Simulation summary

Within r2SCAN-D4//ωB97X-D3(BJ), the metathesis reaction SnCl₄ + SiH(CH₃)₃ → SnHCl₃ + SiCl(CH₃)₃ in the gas phase (remark: not checked against measurements) is found to have a heat of reaction ΔH at 298 K of -45.5 kJ mol⁻¹.

Within r2SCAN-D4//ωB97X-D3(BJ), the gas-phase oxidative addition Ir(C2H4)Cp + HBr → IrH(C2H4)CpBr (remark: the same calculation in ωB97M-V missed its lab check on transition metals' reaction enthalpies) is found to have a heat of reaction ΔH at 298 K of -217.0 kJ mol⁻¹.

Within ωB97M-V//ωB97X-D3(BJ), the gas-phase ligand exchange TaBr5 + Al(N(CH3)2)3 → Ta(N(CH3)2)Br4 + Al(N(CH3)2)2Br (remark: not checked against measurements) is found to have a heat of reaction ΔH at 298 K of -86.5 kJ mol⁻¹, a free enthalpy of reaction Δ_rG at 100 °C and 1 bar of -98.3 kJ mol⁻¹, a free enthalpy of reaction Δ_rG at 200 °C and 1 bar of -101.3 kJ mol⁻¹, a free enthalpy of reaction Δ_rG at 300 °C and 1 bar of -104.4 kJ mol⁻¹ and a free enthalpy of reaction Δ_rG at 400 °C and 1 bar of -107.4 kJ mol⁻¹.

Within PW6B95-D3(BJ)//ωB97X-D3(BJ), the gas-phase metathesis reaction between Ta(N(CH₃)₂)5 and SiH₂Cl₂ yielding Ta(N(CH₃)₂)4Cl plus SiH₂ClN(CH₃)₂ (remark: not checked against measurements) is found to have a heat of reaction ΔH at 298 K of -71.9 kJ mol⁻¹.

the gas-phase abstraction Mo((CH3)3CN)2(N(CH3)2)2 + CH3 → Mo(CH3C(CH2)(CH3)N)((CH3)3CN)(N(CH3)2)2 + CH4 was studied in PW6B95-D3(BJ)//ωB97X-D3(BJ) (remark: the same calculation in ωB97M-V missed its lab check on transition metals' reaction enthalpies; a species has a lower, rearranged form), where its heat of reaction ΔH at 298 K equals -13.5 kJ mol⁻¹.

the homogeneous gas reaction MoO₂Br₂ + H₂S → MoO(OH)(SH)Br₂ (addition route) was studied in PW6B95-D3(BJ)//ωB97X-D3(BJ) (remark: not checked against measurements), where its heat of reaction ΔH at 298 K equals 17.6 kJ mol⁻¹.

Within r2SCAN-D4//ωB97X-D3(BJ), the gas-phase ligand exchange Pt(CH₃)₂(1,5-cyclooctadiene) + SiH(CH₃)₃ → PtH(CH₃)(1,5-cyclooctadiene) + Si(CH₃)₄ (cod: 1,5-cyclooctadiene) (remark: not checked against measurements) is found to have a heat of reaction ΔH at 298 K of -41.1 kJ mol⁻¹.

the formation of CoH₂(SiHCl₂)(PF₃)₃ from CoH(PF₃)₃ and SiH₂Cl₂ by gas-phase oxidative addition was studied in PW6B95-D3(BJ)//ωB97X-D3(BJ) (remark: the same calculation in ωB97M-V missed its lab check on transition metals' reaction enthalpies), where its heat of reaction ΔH at 298 K equals -120.2 kJ mol⁻¹.

the gas-phase protolysis Al(CH3)2Cl + CH3CH2OH → Al(CH3CH2O)(CH3)Cl + CH4 was studied in PW6B95-D3(BJ)//ωB97X-D3(BJ), where its heat of reaction ΔH at 298 K equals -142.4 kJ mol⁻¹.

Within PBE0-D3(BJ)//ωB97X-D3(BJ), the gas-phase conversion of Hf(CH₃O)₄ to Hf(CH₃O)₃(CH₃S) via protonolysis by CH₃SH with release of CH₃OH (remark: the same calculation in ωB97M-V missed its lab check on transition metals' reaction enthalpies) is found to have a heat of reaction ΔH at 298 K of 40.6 kJ mol⁻¹.

Within PBE0-D3(BJ)//ωB97X-D3(BJ), the bimolecular gas-phase insertion step SiH₂ + ReCl₅ → Re(SiH₂Cl)Cl₄ (remark: the same calculation in ωB97M-V missed its lab check on transition metals' reaction enthalpies; strong spin-orbit coupling is left out; the bond is only partly broken in the product) is found to have a heat of reaction ΔH at 298 K of -295.6 kJ mol⁻¹.

Within CCSD(T)//ωB97X-D3(BJ), the gas-phase conversion of Sn(CH₃O)₂(CH₃)₂ to Sn(CH₃O)₃(CH₃) via protonolysis by CH₃OH with release of CH₄ is found to have a heat of reaction ΔH at 298 K of -45.3 kJ mol⁻¹.

the gas-phase conversion of NbCl₂F₃ to NbCl₃F₂ via protonolysis by HCl with release of HF was studied in CCSD(T)//ωB97X-D3(BJ) (remark: the same calculation in ωB97M-V missed its lab check on transition metals' reaction enthalpies), where its heat of reaction ΔH at 298 K equals 21.7 kJ mol⁻¹.

the metathesis reaction RhHF₅ + SiH₄ → RhH₂F₄ + SiH₃F in the gas phase was studied in PBE0-D3(BJ)//ωB97X-D3(BJ) (remark: not checked against measurements; a species has a lower, rearranged form; a species is a high-lying quartet, not what would really form), where its heat of reaction ΔH at 298 K equals -181.7 kJ mol⁻¹.

Within r2SCAN-D4//ωB97X-D3(BJ), the metathesis reaction SiHCl(CH₃)₂ + AlH₃ → SiH₂ClCH₃ + AlH₂(CH₃) in the gas phase (remark: not checked against measurements) is found to have a heat of reaction ΔH at 298 K of 6.6 kJ mol⁻¹.

Within PBE0-D3(BJ)//ωB97X-D3(BJ), the gas-phase protolysis In(CH3)I2 + HI → InI3 + CH4 is found to have a heat of reaction ΔH at 298 K of -144.1 kJ mol⁻¹.

Within ωB97M-V//ωB97X-D3(BJ), the gas-phase protolysis HfCl4 + (CH3)3CNH2 → Hf((CH3)3CNH)Cl3 + HCl (remark: this method missed its lab check on transition metals' reaction enthalpies) is found to have a heat of reaction ΔH at 298 K of 60.3 kJ mol⁻¹, a free enthalpy of reaction Δ_rG at 100 °C and 1 bar of 64.9 kJ mol⁻¹, a free enthalpy of reaction Δ_rG at 200 °C and 1 bar of 66.8 kJ mol⁻¹, a free enthalpy of reaction Δ_rG at 300 °C and 1 bar of 68.7 kJ mol⁻¹ and a free enthalpy of reaction Δ_rG at 400 °C and 1 bar of 70.5 kJ mol⁻¹.

Within PBE0-D3(BJ)//ωB97X-D3(BJ), the metathesis reaction InF₃ + SiH(CH₃)₃ → InHF₂ + SiF(CH₃)₃ in the gas phase (remark: not checked against measurements) is found to have a heat of reaction ΔH at 298 K of -137.2 kJ mol⁻¹.

Within PW6B95-D3(BJ)//ωB97X-D3(BJ), the metathesis reaction Sn(C₂H₅)₂(CH₃)₂ + Zn(C₂H₅)₂ → Sn(C₂H₅)₃(CH₃) + Zn(C₂H₅)(CH₃) in the gas phase (remark: not checked against measurements) is found to have a heat of reaction ΔH at 298 K of -8.0 kJ mol⁻¹.

the gas-phase protolysis Pt(acac)2 + HN(CH3)2 → Pt(N(CH3)2)(acac) + Hacac (Hacac: acetylacetone (enol), acac: acetylacetonate) was studied in r2SCAN-D4//ωB97X-D3(BJ) (remark: the same calculation in ωB97M-V missed its lab check on transition metals' reaction enthalpies; a species has a lower, rearranged form), where its heat of reaction ΔH at 298 K equals 126.7 kJ mol⁻¹.

Within CCSD(T)//ωB97X-D3(BJ), the metathesis reaction SiH₂I₂ + SiF₄ → SiHFI₂ + SiHF₃ in the gas phase (remark: not checked against measurements) is found to have a heat of reaction ΔH at 298 K of 15.8 kJ mol⁻¹.

Within PBE0-D3(BJ)//ωB97X-D3(BJ), the protolytic ligand substitution of MoBr₄(g) with HN(CH₃)₂(g) that produces Mo(N(CH₃)₂)Br₃(g) and releases HBr(g) (remark: the same calculation in ωB97M-V missed its lab check on transition metals' reaction enthalpies) is found to have a heat of reaction ΔH at 298 K of 16.5 kJ mol⁻¹.

Within r2SCAN-D4//ωB97X-D3(BJ), the gas-phase ligand exchange TaH3Cp2 + SiH3N(CH3)2 → TaH2(N(CH3)2)Cp2 + SiH4 (remark: not checked against measurements) is found to have a heat of reaction ΔH at 298 K of 58.8 kJ mol⁻¹.

Within CCSD(T)//ωB97X-D3(BJ), the metathesis reaction HfH₂F₂ + BH₃ → HfH₃F + BH₂F in the gas phase (remark: not checked against measurements) is found to have a heat of reaction ΔH at 298 K of 97.9 kJ mol⁻¹.

the gas-phase protolysis Ir(OH)3F3 + H2O → Ir(OH)4F2 + HF was studied in PW6B95-D3(BJ)//ωB97X-D3(BJ) (remark: the same calculation in ωB97M-V missed its lab check on transition metals' reaction enthalpies; strong spin-orbit coupling is left out), where its heat of reaction ΔH at 298 K equals 0.9 kJ mol⁻¹.

the gas-phase protolysis Pt(acac)2 + (CH3)2NNH2 → Pt(CH3N(CH3)NH)(acac) + Hacac (Hacac: acetylacetone (enol), acac: acetylacetonate) was studied in PBE0-D3(BJ)//ωB97X-D3(BJ) (remark: the same calculation in ωB97M-V missed its lab check on transition metals' reaction enthalpies), where its heat of reaction ΔH at 298 K equals 51.7 kJ mol⁻¹.

the gas-phase protolysis Pt(CH3)CpF2 + HF → PtCpF3 + CH4 was studied in PW6B95-D3(BJ)//ωB97X-D3(BJ) (remark: the same calculation in ωB97M-V missed its lab check on transition metals' reaction enthalpies), where its heat of reaction ΔH at 298 K equals 56.9 kJ mol⁻¹.

Within CCSD(T)//ωB97X-D3(BJ), the gas-phase conversion of TiH₃Cl to TiH₄ via protonolysis by H₂ with release of HCl (remark: the same calculation in ωB97M-V missed its lab check on transition metals' reaction enthalpies) is found to have a heat of reaction ΔH at 298 K of 210.2 kJ mol⁻¹.

the gas-phase oxidative addition Rh(CH2CHCH2)(CO)2 + PH3 → RhH(CH2CHCH2)(PH2)(CO)2 was studied in ωB97M-V//ωB97X-D3(BJ) (remark: this method missed its lab check on transition metals' reaction enthalpies; a species has a lower, rearranged form), where its heat of reaction ΔH at 298 K equals 19.6 kJ mol⁻¹, its free enthalpy of reaction Δ_rG at 100 °C and 1 bar equals 76.2 kJ mol⁻¹, its free enthalpy of reaction Δ_rG at 200 °C and 1 bar equals 91.5 kJ mol⁻¹, its free enthalpy of reaction Δ_rG at 300 °C and 1 bar equals 106.6 kJ mol⁻¹ and its free enthalpy of reaction Δ_rG at 400 °C and 1 bar equals 121.5 kJ mol⁻¹.

the gas-phase conversion of In(CH₃)Cl₂ to InCl₃ via protonolysis by HCl with release of CH₄ was studied in CCSD(T)//ωB97X-D3(BJ), where its heat of reaction ΔH at 298 K equals -100.1 kJ mol⁻¹.

Within PBE0-D3(BJ)//ωB97X-D3(BJ), the metathesis reaction NbBr₅ + BCl₃ → NbBr₄Cl + BBrCl₂ in the gas phase (remark: not checked against measurements) is found to have a heat of reaction ΔH at 298 K of 12.5 kJ mol⁻¹.

the gas-phase conversion of BI(CH₃)₂ to BI₂CH₃ via protonolysis by HI with release of CH₄ was studied in PBE0-D3(BJ)//ωB97X-D3(BJ), where its heat of reaction ΔH at 298 K equals -50.8 kJ mol⁻¹.